Relaxed structures from a DFT study of these cases:
- a 2-atom Mn cluster on Si(111), with one CH3 on each top Si atom
- a 3-atom Mn cluster on Si(111), with one CH3 on each top Si atom
- a 4-atom Mn cluster on Si(111), with one CH3 on each top Si atom
- a 5-atom Mn cluster on Si(111), with one CH3 on each top Si atom
- a 6-atom Mn cluster on Si(111), with one CH3 on each top Si atom

They can include metastable forms and reference structures, such as a clean host or a free molecule. Learned potentials proposed many of the starting structures, and made any amorphous part.

A slab (C9H36Mn2Si54, net moment 6 μB), relaxed in r2SCAN+rVV10 with the first 27 atoms held:
101
Lattice="11.531 0 0 -5.7655 9.9861 0 0 0 29.4" pbc="T T F"
H 1.919 1.111 2
H 5.762 1.111 2
H 9.606 1.111 2
H -0.003 4.44 2
H 3.841 4.44 2
H 7.684 4.44 2
H -1.925 7.769 2
H 1.919 7.769 2
H 5.762 7.769 2
Si 1.919 1.111 3.496
Si 5.762 1.111 3.496
Si 9.606 1.111 3.496
Si -0.003 4.44 3.496
Si 3.841 4.44 3.496
Si 7.684 4.44 3.496
Si -1.925 7.769 3.496
Si 1.919 7.769 3.496
Si 5.762 7.769 3.496
Si 3.841 0.002 4.28
Si 7.684 0.002 4.28
Si 11.528 0.002 4.28
Si 1.919 3.33 4.28
Si 5.762 3.33 4.28
Si 9.606 3.33 4.28
Si -0.003 6.659 4.28
Si 3.841 6.659 4.28
Si 7.684 6.659 4.28
Si 7.706 0.001 6.643
Si 1.924 3.317 6.627
Si 5.77 3.335 6.632
Si 9.627 3.293 6.62
Si -3.792 6.636 6.619
Si 0.052 6.663 6.617
Si 3.891 6.656 6.632
Si -5.737 9.962 6.633
Si -1.924 9.983 6.636
Si 0.008 2.195 7.403
Si 3.851 2.22 7.409
Si 7.689 2.228 7.431
Si -1.872 5.508 7.358
Si 1.968 5.54 7.384
Si 5.811 5.544 7.438
Si -3.816 8.85 7.44
Si 0.005 8.887 7.419
Si 3.863 8.871 7.419
Mn -0.409 6.518 9.223
Si -2.819 6.15 9.423
Si -0.053 2.225 9.745
Si 1.928 5.555 9.731
Si 3.8 2.243 9.754
Si 7.693 2.226 9.79
Si 5.785 5.522 9.803
Si -3.854 8.931 9.797
Si 3.863 8.854 9.77
Si 0.038 8.967 9.785
Si 1.867 1.171 10.549
Si -0.01 4.425 10.477
Si 9.59 1.086 10.559
Si 5.745 1.181 10.558
Si 3.828 4.45 10.556
Si 1.922 7.778 10.555
Si 5.791 7.755 10.571
Si 7.661 4.386 10.702
Si -1.913 7.966 10.67
Mn -1.762 5.655 11.409
C -0.001 4.467 12.442
C 5.725 1.099 12.46
C 9.572 1.114 12.465
C 1.876 1.19 12.456
C 3.796 4.422 12.463
C 1.899 7.711 12.458
C 5.787 7.776 12.479
C 7.535 4.38 12.633
C -1.956 7.829 12.606
H 6.382 0.306 12.821
H 2.55 0.426 12.849
H 4.718 0.898 12.828
H 8.565 0.92 12.839
H 9.883 2.091 12.84
H 2.209 2.155 12.842
H 0.21 3.452 12.78
H 4.387 3.586 12.84
H 2.781 4.304 12.842
H 0.752 5.141 12.848
H 2.535 6.904 12.827
H 0.888 7.537 12.827
H 10.238 0.359 12.886
H 0.878 0.994 12.852
H 6.064 2.041 12.896
H 4.211 5.343 12.877
H 6.47 7.02 12.873
H 4.792 7.572 12.877
H 2.265 8.647 12.885
H 6.108 8.748 12.858
H 8.019 3.49 13.039
H 6.495 4.398 12.963
H -0.949 4.722 12.986
H -2.91 8.204 12.978
H -1.148 8.422 13.038
H 8.01 5.253 13.103
H -1.838 6.822 13.081

A slab (C9H36Mn2Si54), relaxed in r2SCAN+rVV10 with the first 27 atoms held:
101
Lattice="11.531 0 0 -5.7655 9.9861 0 0 0 29.4" pbc="T T F"
H 1.919 1.111 2
H 5.762 1.111 2
H 9.606 1.111 2
H -0.003 4.44 2
H 3.841 4.44 2
H 7.684 4.44 2
H -1.925 7.769 2
H 1.919 7.769 2
H 5.762 7.769 2
Si 1.919 1.111 3.496
Si 5.762 1.111 3.496
Si 9.606 1.111 3.496
Si -0.003 4.44 3.496
Si 3.841 4.44 3.496
Si 7.684 4.44 3.496
Si -1.925 7.769 3.496
Si 1.919 7.769 3.496
Si 5.762 7.769 3.496
Si 3.841 0.002 4.28
Si 7.684 0.002 4.28
Si 11.528 0.002 4.28
Si 1.919 3.33 4.28
Si 5.762 3.33 4.28
Si 9.606 3.33 4.28
Si -0.003 6.659 4.28
Si 3.841 6.659 4.28
Si 7.684 6.659 4.28
Si 0.004 0.003 6.65
Si 3.837 0.001 6.631
Si 7.684 0.004 6.621
Si 1.915 3.334 6.631
Si 5.751 3.325 6.631
Si 9.599 3.307 6.62
Si 0.011 6.673 6.634
Si 3.839 6.661 6.623
Si 7.657 6.663 6.621
Si -1.939 5.543 7.313
Si -0.004 2.232 7.437
Si 3.83 2.219 7.422
Si 7.671 2.217 7.416
Si 1.932 5.549 7.419
Si 5.748 5.54 7.419
Si -3.836 8.867 7.444
Si 0 8.9 7.418
Si 3.834 8.877 7.411
Si -2.008 5.492 9.621
Si -0.027 2.216 9.795
Si 3.814 2.21 9.773
Si 7.661 2.189 9.766
Si 1.938 5.525 9.772
Si 5.719 5.545 9.771
Si -3.857 8.863 9.807
Si -0.005 8.917 9.773
Si 3.817 8.865 9.76
Mn -0.081 6.626 10.284
Si 7.641 4.414 10.5
Si 1.893 1.098 10.562
Si 5.734 1.115 10.577
Si 9.584 1.092 10.554
Si 3.815 4.42 10.581
Si 5.734 7.76 10.555
Si 1.953 7.789 10.682
Si -0.039 4.353 10.751
Si -2.003 7.816 10.786
Mn -1.9 5.606 11.887
C 1.92 1.074 12.467
C 9.562 1.11 12.46
C 5.743 1.181 12.481
C 3.79 4.44 12.486
C 7.633 4.466 12.465
C 5.688 7.705 12.459
C 2.017 7.887 12.592
C -0.076 4.178 12.684
C -2.136 7.862 12.723
H 2.911 0.802 12.835
H 9.251 2.089 12.832
H 5.391 2.154 12.83
H 7.257 3.489 12.775
H 6.924 5.22 12.809
H 4.941 6.986 12.799
H 1.207 0.346 12.857
H 5.081 0.425 12.904
H 8.872 0.363 12.854
H 10.553 0.898 12.867
H 6.744 1.016 12.88
H 1.664 2.05 12.881
H 3.166 3.632 12.873
H 4.791 4.317 12.904
H 3.386 5.385 12.854
H 6.651 7.397 12.867
H 1.436 8.747 12.932
H 5.435 8.678 12.884
H -0.336 3.171 13.009
H 1.556 6.995 13.025
H 3.029 7.984 12.986
H 0.919 4.429 13.061
H 8.535 4.58 13.128
H -3.079 8.294 13.056
H -1.313 8.454 13.124
H -0.739 4.878 13.279
H -2.031 6.891 13.312

A slab (C9H36Mn2Si54, net moment 6 μB), relaxed in r2SCAN+rVV10 with the first 27 atoms held:
101
Lattice="11.531 0 0 -5.7655 9.9861 0 0 0 29.4" pbc="T T F"
H 1.919 1.111 2
H 5.762 1.111 2
H 9.606 1.111 2
H -0.003 4.44 2
H 3.841 4.44 2
H 7.684 4.44 2
H -1.925 7.769 2
H 1.919 7.769 2
H 5.762 7.769 2
Si 1.919 1.111 3.496
Si 5.762 1.111 3.496
Si 9.606 1.111 3.496
Si -0.003 4.44 3.496
Si 3.841 4.44 3.496
Si 7.684 4.44 3.496
Si -1.925 7.769 3.496
Si 1.919 7.769 3.496
Si 5.762 7.769 3.496
Si 3.841 0.002 4.28
Si 7.684 0.002 4.28
Si 11.528 0.002 4.28
Si 1.919 3.33 4.28
Si 5.762 3.33 4.28
Si 9.606 3.33 4.28
Si -0.003 6.659 4.28
Si 3.841 6.659 4.28
Si 7.684 6.659 4.28
Si -0.076 6.692 6.528
Si 11.514 0.013 6.638
Si 1.917 3.35 6.641
Si 5.761 3.328 6.631
Si 9.602 3.339 6.638
Si 3.818 6.657 6.641
Si 7.674 6.665 6.638
Si -1.932 9.983 6.638
Si 1.899 9.979 6.638
Si -0.003 2.242 7.416
Si 3.836 2.218 7.409
Si 7.684 2.213 7.411
Si -1.943 5.554 7.42
Si 1.89 5.565 7.443
Si 5.751 5.55 7.41
Si -3.859 8.884 7.407
Si -0.021 8.877 7.439
Si 3.825 8.879 7.41
Mn 0.118 6.574 8.786
Si 0.004 2.243 9.768
Si 3.871 2.176 9.756
Si 7.685 2.197 9.758
Si 5.796 5.546 9.757
Si -1.927 5.577 9.841
Si -3.902 8.923 9.753
Si 3.869 8.916 9.758
Si 2.024 5.528 9.896
Si -0.027 8.805 9.868
Si 1.923 1.138 10.559
Si 5.784 1.058 10.56
Si 9.619 1.139 10.562
Si 3.927 4.378 10.567
Si 7.699 4.413 10.551
Si 5.75 7.764 10.553
Si 0.048 4.393 10.674
Si -2.11 7.781 10.665
Si 2.073 7.754 10.655
Mn -0.01 6.726 11.172
C 1.932 1.086 12.465
C 5.784 1.081 12.468
C 9.636 1.146 12.469
C 3.895 4.374 12.474
C 7.68 4.428 12.46
C 5.709 7.77 12.459
C 0.032 4.341 12.612
C -2.098 7.756 12.595
C 1.985 7.824 12.585
H 1.324 0.257 12.834
H 2.948 0.955 12.84
H 3.313 3.53 12.848
H 7.213 5.34 12.837
H 5.112 6.934 12.83
H 5.268 8.694 12.838
H 5.213 0.239 12.864
H 9.061 0.313 12.874
H 6.801 1.011 12.857
H 10.656 1.065 12.85
H 1.535 2.008 12.891
H 5.34 2.001 12.852
H 9.203 2.071 12.856
H 7.119 3.577 12.851
H 4.903 4.3 12.886
H 8.694 4.376 12.861
H 3.441 5.292 12.854
H 6.71 7.678 12.881
H 1.775 8.836 12.929
H -0.664 3.576 12.959
H 1.027 4.116 12.998
H -2.766 6.986 12.979
H 1.205 7.177 13.03
H 2.924 7.482 13.024
H -1.101 7.559 13.028
H -2.4 8.726 12.996
H -0.291 5.28 13.088

A slab (C9H36Mn2Si54, net moment 6 μB), relaxed in r2SCAN+rVV10 with the first 27 atoms held:
101
Lattice="11.531 0 0 -5.7655 9.9861 0 0 0 29.4" pbc="T T F"
H 1.919 1.111 2
H 5.762 1.111 2
H 9.606 1.111 2
H -0.003 4.44 2
H 3.841 4.44 2
H 7.684 4.44 2
H -1.925 7.769 2
H 1.919 7.769 2
H 5.762 7.769 2
Si 1.919 1.111 3.496
Si 5.762 1.111 3.496
Si 9.606 1.111 3.496
Si -0.003 4.44 3.496
Si 3.841 4.44 3.496
Si 7.684 4.44 3.496
Si -1.925 7.769 3.496
Si 1.919 7.769 3.496
Si 5.762 7.769 3.496
Si 3.841 0.002 4.28
Si 7.684 0.002 4.28
Si 11.528 0.002 4.28
Si 1.919 3.33 4.28
Si 5.762 3.33 4.28
Si 9.606 3.33 4.28
Si -0.003 6.659 4.28
Si 3.841 6.659 4.28
Si 7.684 6.659 4.28
Si -0.08 6.692 6.532
Si 11.514 0.014 6.637
Si 1.919 3.349 6.64
Si 5.761 3.328 6.632
Si 9.601 3.339 6.637
Si 3.818 6.657 6.641
Si 7.67 6.665 6.637
Si -1.934 9.984 6.637
Si 1.897 9.979 6.638
Si -0.003 2.243 7.413
Si 3.838 2.217 7.41
Si 7.684 2.214 7.412
Si 5.75 5.55 7.412
Si -1.953 5.554 7.418
Si 1.897 5.56 7.448
Si -3.861 8.884 7.407
Si -0.024 8.881 7.439
Si 3.824 8.88 7.407
Mn 0.128 6.566 8.784
Si 0.006 2.245 9.764
Si 3.876 2.172 9.757
Si 7.687 2.197 9.759
Si 5.807 5.544 9.76
Si -1.927 5.59 9.836
Si -3.9 8.925 9.754
Si 3.872 8.916 9.754
Si 2.05 5.516 9.886
Si -0.034 8.805 9.867
Si 1.923 1.141 10.558
Si 5.788 1.055 10.563
Si 9.623 1.139 10.56
Si 0.063 4.406 10.646
Si 3.945 4.369 10.575
Si 7.71 4.412 10.557
Si 2.076 7.744 10.639
Si 5.752 7.763 10.553
Si -2.116 7.785 10.685
Mn -0.008 6.743 11.167
C 1.926 1.099 12.464
C 5.786 1.07 12.471
C 9.643 1.156 12.467
C 3.909 4.362 12.48
C 7.681 4.424 12.466
C 5.697 7.775 12.458
C 0.029 4.375 12.586
C -2.138 7.772 12.614
C 1.974 7.811 12.57
H 1.316 0.274 12.836
H 2.941 0.968 12.845
H 10.663 1.075 12.848
H 9.212 2.083 12.849
H 7.195 5.327 12.842
H 5.082 6.95 12.824
H 5.267 8.706 12.831
H 5.212 0.226 12.86
H 9.068 0.326 12.879
H 6.802 0.994 12.862
H 1.529 2.025 12.882
H 5.344 1.988 12.861
H 3.313 3.526 12.852
H -0.669 3.611 12.934
H 7.134 3.562 12.852
H 4.915 4.27 12.895
H 8.693 4.391 12.873
H 3.47 5.285 12.863
H 6.692 7.666 12.89
H 1.817 8.834 12.911
H 1.02 4.158 12.986
H -0.304 5.317 13.05
H -2.796 6.988 12.988
H 1.148 7.216 13.006
H 2.883 7.414 13.023
H -2.467 8.735 13.008
H -1.144 7.594 13.058

A slab (C9H36Mn2Si54, net moment 6 μB), relaxed in r2SCAN+rVV10 with the first 27 atoms held:
101
Lattice="11.531 0 0 -5.7655 9.9861 0 0 0 29.4" pbc="T T F"
H 1.919 1.111 2
H 5.762 1.111 2
H 9.606 1.111 2
H -0.003 4.44 2
H 3.841 4.44 2
H 7.684 4.44 2
H -1.925 7.769 2
H 1.919 7.769 2
H 5.762 7.769 2
Si 1.919 1.111 3.496
Si 5.762 1.111 3.496
Si 9.606 1.111 3.496
Si -0.003 4.44 3.496
Si 3.841 4.44 3.496
Si 7.684 4.44 3.496
Si -1.925 7.769 3.496
Si 1.919 7.769 3.496
Si 5.762 7.769 3.496
Si 3.841 0.002 4.28
Si 7.684 0.002 4.28
Si 11.528 0.002 4.28
Si 1.919 3.33 4.28
Si 5.762 3.33 4.28
Si 9.606 3.33 4.28
Si -0.003 6.659 4.28
Si 3.841 6.659 4.28
Si 7.684 6.659 4.28
Si 0.002 0.008 6.621
Si 3.84 -0.001 6.63
Si 7.71 0.012 6.621
Si -1.919 3.334 6.628
Si 1.917 3.326 6.63
Si 5.761 3.329 6.627
Si -3.837 6.667 6.627
Si 0.03 6.672 6.646
Si 3.866 6.674 6.621
Si -0.006 2.22 7.403
Si 3.84 2.218 7.409
Si 7.685 2.229 7.408
Si 1.97 5.545 7.403
Si 5.776 5.547 7.406
Si -1.923 5.55 7.412
Si -3.851 8.884 7.399
Si 0.022 8.913 7.4
Si 3.853 8.884 7.412
Mn -0.097 6.593 9.256
Si -0.027 2.206 9.743
Si -2.166 5.46 9.722
Si 2.02 5.543 9.747
Si -3.888 8.886 9.738
Si 0.037 8.955 9.745
Si 3.813 2.202 9.757
Si 7.662 2.181 9.757
Si 5.726 5.549 9.754
Si 3.836 8.875 9.76
Si -1.954 7.831 10.445
Si 1.886 1.108 10.535
Si 9.591 1.104 10.549
Si 0.048 4.407 10.461
Si 5.751 7.761 10.548
Si 5.742 1.129 10.571
Si 3.863 4.407 10.57
Si 7.56 4.361 10.577
Si 1.932 7.775 10.563
Mn -1.175 5.995 11.715
C 1.869 1.149 12.44
C 0.224 4.37 12.428
C -1.969 7.992 12.417
C 5.781 1.122 12.477
C 9.561 1.078 12.455
C 3.995 4.389 12.467
C 7.716 4.444 12.476
C 1.91 7.719 12.472
C 5.756 7.766 12.456
H 1.256 4.588 12.695
H -3.002 8.111 12.746
H -1.403 8.883 12.688
H 0.876 0.913 12.826
H 8.551 0.874 12.814
H 2.136 2.143 12.8
H -0.031 3.371 12.778
H 4.771 3.68 12.757
H 8.454 3.722 12.835
H 8.03 5.445 12.791
H 2.455 6.847 12.842
H 6.384 6.965 12.849
H 4.747 7.624 12.847
H 6.135 8.713 12.843
H 6.311 0.244 12.851
H 10.221 0.304 12.85
H 2.576 0.436 12.865
H 4.775 1.122 12.899
H 6.302 2.006 12.852
H 9.871 2.036 12.876
H 4.273 5.37 12.855
H 0.888 7.654 12.854
H 2.373 8.611 12.899
H 3.077 4.07 12.959
H 6.77 4.241 12.98
H -0.347 5.063 13.132
H -1.53 7.216 13.126

A slab (C9H36Mn2Si54, net moment 1.5 μB), relaxed in PBEsol with the first 27 atoms held:
101
Lattice="11.531 0 0 -5.7655 9.9861 0 0 0 29.4" pbc="T T F"
H 1.919 1.111 2
H 5.762 1.111 2
H 9.606 1.111 2
H -0.003 4.44 2
H 3.841 4.44 2
H 7.684 4.44 2
H -1.925 7.769 2
H 1.919 7.769 2
H 5.762 7.769 2
Si 1.919 1.111 3.496
Si 5.762 1.111 3.496
Si 9.606 1.111 3.496
Si -0.003 4.44 3.496
Si 3.841 4.44 3.496
Si 7.684 4.44 3.496
Si -1.925 7.769 3.496
Si 1.919 7.769 3.496
Si 5.762 7.769 3.496
Si 3.841 0.002 4.28
Si 7.684 0.002 4.28
Si 11.528 0.002 4.28
Si 1.919 3.33 4.28
Si 5.762 3.33 4.28
Si 9.606 3.33 4.28
Si -0.003 6.659 4.28
Si 3.841 6.659 4.28
Si 7.684 6.659 4.28
Si 0.011 0.008 6.643
Si 3.839 0.002 6.631
Si 1.918 3.332 6.631
Si 5.756 3.325 6.63
Si 9.591 3.262 6.607
Si -0.005 6.662 6.635
Si 3.836 6.66 6.627
Si 7.616 6.678 6.607
Si 1.918 9.985 6.629
Si -1.985 5.515 7.203
Si 0.003 2.233 7.438
Si 3.837 2.22 7.422
Si 7.663 2.211 7.436
Si 1.919 5.547 7.424
Si 5.739 5.533 7.431
Si -3.832 8.874 7.442
Si -0.007 8.885 7.426
Si 3.844 8.88 7.4
Si -1.932 5.542 9.472
Si 3.875 8.9 9.741
Si 3.836 2.216 9.774
Si 7.698 2.244 9.789
Si 0.006 2.263 9.794
Si 1.984 5.547 9.778
Si 5.782 5.551 9.782
Si -3.803 8.861 9.8
Si 0.023 8.933 9.781
Mn -0.047 6.628 10.061
Si 9.617 1.123 10.546
Si 5.775 7.768 10.544
Si 1.919 1.109 10.558
Si 5.762 1.135 10.585
Si 3.856 4.425 10.585
Si 7.724 4.47 10.612
Si 2 7.814 10.612
Si -0.106 4.431 10.729
Si -1.973 7.688 10.734
Mn -1.958 5.529 11.641
C 5.743 7.699 12.446
C 1.927 1.087 12.461
C 9.608 1.103 12.45
C 5.761 1.155 12.486
C 3.798 4.441 12.486
C 7.692 4.479 12.515
C 1.982 7.847 12.52
C -0.196 4.324 12.633
C -2.058 7.666 12.64
H 1.195 0.358 12.844
H 8.87 0.383 12.835
H 2.919 0.802 12.844
H 10.596 0.821 12.846
H 9.358 2.102 12.841
H 4.96 7.006 12.789
H 6.707 7.324 12.823
H 5.046 0.418 12.887
H 6.761 0.918 12.882
H 1.67 2.077 12.871
H 5.472 2.149 12.861
H 7.657 3.452 12.91
H 3.093 3.68 12.856
H 4.789 4.229 12.917
H 6.834 5.053 12.898
H 3.466 5.424 12.855
H 1.439 6.97 12.907
H 3 7.848 12.941
H 1.459 8.747 12.879
H 5.549 8.685 12.895
H -0.334 3.296 13.002
H -2.967 8.144 13.037
H 0.714 4.761 13.073
H -1.033 4.928 13.143
H 8.595 4.94 13.065
H -2.048 6.628 13.14
H -1.165 8.15 13.064

A slab (C9H36Mn2Si54, net moment 0.5 μB), relaxed in rev-vdW-DF2 with the first 27 atoms held:
101
Lattice="11.531 0 0 -5.7655 9.9861 0 0 0 29.4" pbc="T T F"
H 1.919 1.111 2
H 5.762 1.111 2
H 9.606 1.111 2
H -0.003 4.44 2
H 3.841 4.44 2
H 7.684 4.44 2
H -1.925 7.769 2
H 1.919 7.769 2
H 5.762 7.769 2
Si 1.919 1.111 3.496
Si 5.762 1.111 3.496
Si 9.606 1.111 3.496
Si -0.003 4.44 3.496
Si 3.841 4.44 3.496
Si 7.684 4.44 3.496
Si -1.925 7.769 3.496
Si 1.919 7.769 3.496
Si 5.762 7.769 3.496
Si 3.841 0.002 4.28
Si 7.684 0.002 4.28
Si 11.528 0.002 4.28
Si 1.919 3.33 4.28
Si 5.762 3.33 4.28
Si 9.606 3.33 4.28
Si -0.003 6.659 4.28
Si 3.841 6.659 4.28
Si 7.684 6.659 4.28
Si 3.838 0.007 6.64
Si 7.687 0.004 6.637
Si 1.914 3.331 6.638
Si 5.754 3.329 6.64
Si 9.595 3.291 6.62
Si 0.016 6.678 6.638
Si 3.836 6.659 6.641
Si 7.643 6.674 6.626
Si 0.009 0.002 6.661
Si -1.943 5.541 7.262
Si -0.004 2.234 7.45
Si 3.833 2.225 7.44
Si 7.668 2.218 7.44
Si 1.92 5.542 7.445
Si 5.747 5.542 7.444
Si -0.005 8.9 7.442
Si 3.839 8.876 7.433
Si -3.825 8.874 7.472
Si -1.978 5.485 9.559
Si -0.023 2.241 9.814
Si 3.816 2.237 9.8
Si 7.671 2.205 9.799
Si 1.933 5.535 9.812
Si 5.745 5.56 9.805
Si -3.818 8.878 9.846
Si -0.001 8.936 9.81
Si 3.843 8.875 9.79
Mn -0.097 6.652 10.228
Si 1.9 1.126 10.589
Si 5.733 1.138 10.613
Si 9.594 1.105 10.585
Si 3.827 4.449 10.619
Si 7.67 4.432 10.558
Si 5.769 7.775 10.589
Si 1.957 7.811 10.681
Si -0.058 4.386 10.78
Si -1.99 7.807 10.886
Mn -1.969 5.603 11.763
C 9.591 1.103 12.499
C 1.902 1.15 12.503
C 5.756 1.222 12.522
C 3.786 4.456 12.531
C 7.686 4.479 12.518
C 5.773 7.711 12.503
C 1.979 7.84 12.601
C -0.091 4.271 12.719
C -2.013 8.011 12.822
H 1.203 0.404 12.908
H 8.862 0.383 12.895
H 10.581 0.83 12.893
H 2.902 0.926 12.899
H 6.718 0.878 12.927
H 1.6 2.136 12.882
H 9.338 2.099 12.889
H 5.6 2.258 12.855
H 7.609 3.449 12.894
H 3.087 3.697 12.908
H 6.805 5.04 12.859
H 3.462 5.437 12.908
H 5.014 7.007 12.871
H 6.753 7.371 12.868
H 5.566 8.696 12.945
H 4.958 0.609 12.962
H 4.776 4.238 12.957
H 1.419 6.978 12.996
H 3 7.812 13.008
H 1.487 8.749 12.975
H -0.306 3.259 13.086
H 0.89 4.598 13.098
H 8.537 4.911 13.158
H -1.096 8.504 13.171
H -2.892 8.566 13.178
H -0.821 4.952 13.255
H -2.039 7.029 13.371

A slab (C9H36Mn2Si54, net moment 6 μB), relaxed in PBEsol with the first 27 atoms held:
101
Lattice="11.531 0 0 -5.7655 9.9861 0 0 0 29.4" pbc="T T F"
H 1.919 1.111 2
H 5.762 1.111 2
H 9.606 1.111 2
H -0.003 4.44 2
H 3.841 4.44 2
H 7.684 4.44 2
H -1.925 7.769 2
H 1.919 7.769 2
H 5.762 7.769 2
Si 1.919 1.111 3.496
Si 5.762 1.111 3.496
Si 9.606 1.111 3.496
Si -0.003 4.44 3.496
Si 3.841 4.44 3.496
Si 7.684 4.44 3.496
Si -1.925 7.769 3.496
Si 1.919 7.769 3.496
Si 5.762 7.769 3.496
Si 3.841 0.002 4.28
Si 7.684 0.002 4.28
Si 11.528 0.002 4.28
Si 1.919 3.33 4.28
Si 5.762 3.33 4.28
Si 9.606 3.33 4.28
Si -0.003 6.659 4.28
Si 3.841 6.659 4.28
Si 7.684 6.659 4.28
Si 0 6.661 6.526
Si 11.528 0.001 6.633
Si -1.918 3.344 6.636
Si 1.915 3.348 6.636
Si 5.761 3.329 6.628
Si -3.832 6.651 6.636
Si 3.821 6.657 6.636
Si -1.917 9.974 6.635
Si 1.905 9.975 6.635
Si 0 2.228 7.399
Si 3.835 2.215 7.397
Si 7.688 2.218 7.395
Si -1.903 5.558 7.428
Si 1.895 5.563 7.436
Si 5.758 5.553 7.395
Si -3.844 8.87 7.396
Si -0.006 8.854 7.429
Si 3.832 8.877 7.396
Mn -0.021 6.656 8.799
Si 0.005 2.198 9.746
Si 3.838 2.217 9.742
Si 7.684 2.213 9.739
Si 5.755 5.552 9.739
Si -3.878 8.892 9.742
Si 3.873 8.906 9.742
Si -1.929 5.531 9.838
Si 1.918 5.566 9.846
Si -0.012 8.867 9.839
Si 1.93 1.11 10.547
Si 5.761 1.115 10.541
Si 9.603 1.128 10.546
Si 3.845 4.431 10.542
Si 7.66 4.427 10.54
Si 5.756 7.758 10.545
Si 0 4.352 10.632
Si -2.018 7.789 10.603
Si 2.004 7.829 10.615
Mn 0.006 6.667 11.184
C 5.776 1.12 12.448
C 3.837 4.416 12.448
C 7.652 4.439 12.446
C 1.936 1.055 12.452
C 9.621 1.137 12.452
C -1.996 7.732 12.535
C 1.934 7.834 12.546
C 5.712 7.767 12.45
C 0.028 4.348 12.564
H 1.295 0.237 12.817
H 5.17 0.291 12.845
H 2.957 0.885 12.83
H 6.802 1.009 12.832
H 10.645 1.009 12.838
H 5.364 2.063 12.839
H 9.225 2.089 12.84
H 3.229 3.578 12.826
H 7.036 3.613 12.836
H 4.858 4.306 12.847
H 8.672 4.323 12.846
H 3.413 5.351 12.846
H 7.239 5.385 12.83
H 5.051 6.966 12.818
H 5.33 8.728 12.83
H 9.001 0.322 12.854
H 1.567 1.997 12.885
H -0.771 3.692 12.949
H 1.002 3.992 12.933
H -2.782 7.057 12.908
H 6.713 7.604 12.879
H -2.152 8.741 12.947
H 1.728 8.846 12.926
H -0.143 5.343 13.036
H 1.147 7.171 12.986
H -1.039 7.371 12.987
H 2.886 7.47 12.966

A slab (C9H36Mn2Si54, net moment 6 μB), relaxed in rev-vdW-DF2 with the first 27 atoms held:
101
Lattice="11.531 0 0 -5.7655 9.9861 0 0 0 29.4" pbc="T T F"
H 1.919 1.111 2
H 5.762 1.111 2
H 9.606 1.111 2
H -0.003 4.44 2
H 3.841 4.44 2
H 7.684 4.44 2
H -1.925 7.769 2
H 1.919 7.769 2
H 5.762 7.769 2
Si 1.919 1.111 3.496
Si 5.762 1.111 3.496
Si 9.606 1.111 3.496
Si -0.003 4.44 3.496
Si 3.841 4.44 3.496
Si 7.684 4.44 3.496
Si -1.925 7.769 3.496
Si 1.919 7.769 3.496
Si 5.762 7.769 3.496
Si 3.841 0.002 4.28
Si 7.684 0.002 4.28
Si 11.528 0.002 4.28
Si 1.919 3.33 4.28
Si 5.762 3.33 4.28
Si 9.606 3.33 4.28
Si -0.003 6.659 4.28
Si 3.841 6.659 4.28
Si 7.684 6.659 4.28
Si 0.007 6.597 6.511
Si -1.916 3.32 6.647
Si 5.764 3.327 6.639
Si -3.831 6.646 6.643
Si 1.913 9.963 6.646
Si -0.004 0.014 6.671
Si 1.915 3.343 6.656
Si 3.82 6.652 6.651
Si -1.901 9.972 6.654
Si 3.84 2.216 7.426
Si 7.685 2.206 7.423
Si -1.905 5.532 7.435
Si 5.76 5.554 7.417
Si -3.834 8.866 7.418
Si 0.006 2.246 7.489
Si 1.9 5.552 7.482
Si 0.011 8.831 7.451
Si 3.833 8.866 7.452
Mn -0.032 6.706 8.761
Si 3.835 2.229 9.78
Si 7.699 2.222 9.777
Si 5.755 5.551 9.768
Si -3.901 8.903 9.772
Si 3.825 8.882 9.82
Si 0.007 2.28 9.875
Si -1.842 5.492 9.875
Si 0.024 8.858 9.927
Si 1.825 5.566 9.954
Si 1.931 1.114 10.599
Si 5.766 1.139 10.586
Si 9.611 1.123 10.604
Si 7.691 4.449 10.566
Si 3.819 4.46 10.581
Si -2.021 7.795 10.607
Si 5.749 7.755 10.591
Si 2.011 7.81 10.883
Mn -0.06 6.584 11.104
Si 0.025 4.279 11.151
C 2.072 0.949 12.498
C 9.54 1.115 12.514
C 5.744 1.15 12.504
C 7.694 4.434 12.482
C 3.874 4.489 12.496
C -1.798 7.535 12.535
C 5.847 7.765 12.504
H 2.933 0.31 12.739
H 6.89 7.661 12.836
C 2.189 7.918 12.809
H 5.198 0.281 12.896
H 8.749 0.445 12.87
H 1.177 0.48 12.931
H 10.489 0.768 12.946
H 6.762 1.123 12.915
H 5.246 2.055 12.882
H 9.338 2.121 12.905
H 7.099 3.595 12.872
H 3.215 3.724 12.928
H 4.894 4.311 12.864
H 8.721 4.323 12.861
H 7.277 5.365 12.889
H 3.544 5.469 12.872
H -2.611 6.922 12.945
H 5.266 6.94 12.941
H -0.859 6.985 12.862
H 5.462 8.709 12.914
H 2.226 1.917 12.991
C 0.125 3.767 13.012
H 3.241 7.975 13.12
H -1.752 8.491 13.073
H 0.095 2.688 13.198
H 1.664 8.807 13.186
H 1.744 7.035 13.296
H 1.058 4.17 13.435
H -0.708 4.237 13.56
